Simulation summary

Compound  Space group  Functional  Result
PdPtNi$_{2}$Ge$_{2}$  P4mm, No. 99  PBEsol  basal-plane ρλ 24.12 10⁻¹⁶ Ω m²; bulk resistivity × MFP, c direction 35.65 10⁻¹⁶ Ω m²; Poisson's ratio (Hill) 0.381; longitudinal sound speed in the polycrystalline material 4.775 km s⁻¹; polycrystalline transverse sound velocity 2.091 km s⁻¹; Debye characteristic temperature from elastic data 296.4 K
YZrC$_{2}$  P4/mmm, No. 123  r2SCAN  basal-plane ρλ 9.724 10⁻¹⁶ Ω m²; bulk resistivity × MFP, c direction 9.867 10⁻¹⁶ Ω m²
SrPd$_{2}$Ga  R$\bar{3}$m, No. 166  r2SCAN  basal-plane ρλ 8.999 10⁻¹⁶ Ω m²; bulk resistivity × MFP, c direction 38.00 10⁻¹⁶ Ω m²
Ta2W2Ru  I4/mmm  PBEsol  basal-plane ρλ 9.661 10⁻¹⁶ Ω m²; bulk resistivity × MFP, c direction 13.64 10⁻¹⁶ Ω m²; Poisson's ratio (Hill) 0.336; longitudinal sound speed in the polycrystalline material 4.932 km s⁻¹; polycrystalline transverse sound velocity 2.450 km s⁻¹; Debye characteristic temperature from elastic data 325.1 K